Crystal & Symmetry & Case & Method & Remark & Result \\
\hline
c-boron arsenide & - & diffusion of interstitial O, path: the lowest for long-range travel, charge 0 & DFT-r2SCAN & a rival form or path lies close; not checked against measurements & migration barrier at a hydrostatic volumetric strain of -1.5% 2.407 eV; migration barrier at a hydrostatic volumetric strain of +1.5% 2.457 eV; lowest migration barrier over all orientations under -2% biaxial strain in the (001) plane 1.924 eV; lowest migration barrier over all orientations under +2% biaxial strain in the (001) plane 2.294 eV; migration energy at -1% strain under uniaxial stress along [110], most favorable orientation 2.306 eV; migration energy at +1% strain under uniaxial stress along [110], most favorable orientation 2.485 eV \\
diamond-cubic germanium & #227 & diffusion of interstitial Pd, path: the lowest for long-range travel, charge 0 & DFT-r2SCAN & this method missed its lab check & migration barrier at a hydrostatic volumetric strain of -1.5% 0.075 eV; migration barrier at a hydrostatic volumetric strain of +1.5% 0.114 eV; lowest migration barrier over all orientations under -2% biaxial strain in the (001) plane 0.050 eV; lowest migration barrier over all orientations under +2% biaxial strain in the (001) plane 0.116 eV; migration energy at -1% strain under uniaxial stress along [110], most favorable orientation 0.080 eV; migration energy at +1% strain under uniaxial stress along [110], most favorable orientation 0.097 eV \\
corundum (aluminum oxide) & - & diffusion of interstitial In, path: the lowest for long-range travel along one line, charge +1 & DFT-r2SCAN & a rival form or path lies close; not checked against measurements & migration barrier at a hydrostatic volumetric strain of -1.5% 1.646 eV; migration barrier at a hydrostatic volumetric strain of +1.5% 1.520 eV; hopping barrier for (001) biaxial strain of -2% 2.253 eV; hopping barrier for (001) biaxial strain of +2% 0.954 eV; migration energy at -1% strain under uniaxial stress along [100], most favorable orientation 1.624 eV; migration energy at +1% strain under uniaxial stress along [100], most favorable orientation 1.440 eV \\
wurtzite gallium nitride & #186 & diffusion of interstitial Ge, path: the lowest for long-range travel within one plane, charge +2 & DFT-r2SCAN & a rival form or path lies close; not checked against measurements & migration barrier at a hydrostatic volumetric strain of -1.5% 0.774 eV; migration barrier at a hydrostatic volumetric strain of +1.5% 0.756 eV; hopping barrier for (001) biaxial strain of -2% 1.239 eV; hopping barrier for (001) biaxial strain of +2% 0.376 eV; migration energy at -1% strain under uniaxial stress along [100], most favorable orientation 0.810 eV; migration energy at +1% strain under uniaxial stress along [100], most favorable orientation 0.652 eV \\
Rh & Fm-3m & Mg migration by the vacancy mechanism, path: the lowest for long-range travel, on Rh's site, paired with a vacancy of Rh & DFT-PBEsol & a rival form or path lies close; this method missed its lab check & migration barrier at a hydrostatic volumetric strain of -1.5% 2.124 eV; migration barrier at a hydrostatic volumetric strain of +1.5% 1.975 eV; lowest migration barrier over all orientations under -2% biaxial strain in the (111) plane 2.122 eV; lowest migration barrier over all orientations under +2% biaxial strain in the (111) plane 1.870 eV; migration energy at -1% strain under uniaxial stress along [100], most favorable orientation 1.995 eV; migration energy at +1% strain under uniaxial stress along [100], most favorable orientation 1.934 eV \\
rock-salt TiN & Fm-3m & O migration by the interstitial mechanism, path: the lowest for long-range travel & DFT-PBEsol & not checked against measurements & migration barrier at a hydrostatic volumetric strain of -1.5% 1.159 eV; migration barrier at a hydrostatic volumetric strain of +1.5% 1.125 eV; hopping barrier for (001) biaxial strain of -2% 1.107 eV; hopping barrier for (001) biaxial strain of +2% 1.035 eV; E$_m$ under [100] uniaxial stress at -1% strain 1.128 eV; E$_m$ under [100] uniaxial stress at +1% strain 1.119 eV \\
ferroelectric orthorhombic hafnia & - & diffusion of interstitial Si, path: the lowest for long-range travel along one line, charge 0 & DFT-r2SCAN & a rival form or path lies close; not checked against measurements & migration barrier at a hydrostatic volumetric strain of -1.5% 1.627 eV; migration barrier at a hydrostatic volumetric strain of +1.5% 1.209 eV; hopping barrier for (001) biaxial strain of -2% 1.589 eV; E$_m$ under [100] uniaxial stress at -1% strain 1.401 eV; E$_m$ under [100] uniaxial stress at +1% strain 1.416 eV \\
C54 titanium disilicide & #70 & Ti-vacancy-assisted migration of Ti-site vanadium, path: the lowest for long-range travel along one line & DFT-PBEsol & a rival form or path lies close; not checked against measurements & migration barrier at a hydrostatic volumetric strain of -1.5% 4.538 eV; migration barrier at a hydrostatic volumetric strain of +1.5% 4.259 eV; hopping barrier for (001) biaxial strain of -2% 4.655 eV; hopping barrier for (001) biaxial strain of +2% 4.066 eV; E$_m$ under [100] uniaxial stress at -1% strain 4.457 eV; E$_m$ under [100] uniaxial stress at +1% strain 4.332 eV \\
face-centered cubic iridium & - & diffusion of interstitial C, path: the lowest for long-range travel & DFT-PBEsol & this method missed its lab check & migration barrier at a hydrostatic volumetric strain of -1.5% 1.802 eV; migration barrier at a hydrostatic volumetric strain of +1.5% 1.609 eV; lowest migration barrier over all orientations under -2% biaxial strain in the (111) plane 1.689 eV; lowest migration barrier over all orientations under +2% biaxial strain in the (111) plane 1.160 eV; migration energy at -1% strain under uniaxial stress along [100], most favorable orientation 1.721 eV; migration energy at +1% strain under uniaxial stress along [100], most favorable orientation 1.665 eV \\
face-centered cubic gold & - & diffusion of interstitial H, path: the lowest for long-range travel & DFT-PBEsol & this method missed its lab check & migration barrier at a hydrostatic volumetric strain of -1.5% 0.091 eV; migration barrier at a hydrostatic volumetric strain of +1.5% 0.120 eV; lowest migration barrier over all orientations under -2% biaxial strain in the (111) plane 0.098 eV; lowest migration barrier over all orientations under +2% biaxial strain in the (111) plane 0.117 eV; migration energy at -1% strain under uniaxial stress along [100], most favorable orientation 0.101 eV; migration energy at +1% strain under uniaxial stress along [100], most favorable orientation 0.104 eV \\
diamond (carbon) & - & diffusion of interstitial Au, path: the lowest for long-range travel, charge +1 & DFT-r2SCAN & this method missed its lab check & migration barrier at a hydrostatic volumetric strain of -1.5% 5.202 eV; migration barrier at a hydrostatic volumetric strain of +1.5% 5.144 eV; lowest migration barrier over all orientations under -2% biaxial strain in the (001) plane 5.077 eV; lowest migration barrier over all orientations under +2% biaxial strain in the (001) plane 5.328 eV; migration energy at -1% strain under uniaxial stress along [110], most favorable orientation 5.016 eV; migration energy at +1% strain under uniaxial stress along [110], most favorable orientation 5.321 eV \\
rock-salt ZrN & Fm-3m & S migration by the vacancy mechanism, path: the lowest for long-range travel, on N's site, paired with a vacancy of N & DFT-PBEsol & a rival form or path lies close; not checked against measurements & migration barrier at a hydrostatic volumetric strain of -1.5% 4.017 eV; migration barrier at a hydrostatic volumetric strain of +1.5% 3.823 eV; lowest migration barrier over all orientations under -2% biaxial strain in the (001) plane 3.683 eV; lowest migration barrier over all orientations under +2% biaxial strain in the (001) plane 3.088 eV; migration energy at -1% strain under uniaxial stress along [100], most favorable orientation 3.691 eV; migration energy at +1% strain under uniaxial stress along [100], most favorable orientation 3.736 eV \\